Simulation summary

r²SCAN predicts that the (110) surface of Mg2B24C (P-4n2) (ending in 2 B over 2 B and 2 B, from the bulk band edges) has an E_vac − E_CBM of 3.95 eV.
HSE06 gives the Ba3Mn2O9Pt(10-11) surface (R-3m) (top layer Ba, then O, from the bulk band edges) an E_vac − E_CBM of 2.57 eV.
HSE06 predicts that the C12H6KN4O2S(010) surface (P21/m) (top layer O, then KC12N4H6S, from the bulk band edges) has an E_vac − E_CBM of 4.19 eV.
HSE06 gives the BaCuSe3Y(011) surface (Cmcm) (top layer Cu, then Se, from the bulk band edges) an E_vac − E_CBM of 3.95 eV.
r2SCAN+rVV10 gives the AlCu2InTe4(103) surface (I-42m) (top layer half a plane of Cu, then Te, from the bulk band edges) an E_vac − E_CBM of 4.13 eV.
HSE06 gives the CuLaS2(011) surface (P21/c) (top layer Cu, then S, from the bulk band edges) an E_vac − E_CBM of 3.12 eV.
HSE06 gives the (100) surface of ZrSiO4 (I41/amd) (ending in O over ZrSiO2, from the bulk band edges) an E_vac − E_CBM of 2.52 eV.
r²SCAN predicts that the CaMgO7P2(100) surface (P-1) (top layer O, then O, from the bulk band edges) has an E_vac − E_CBM of 2.36 eV.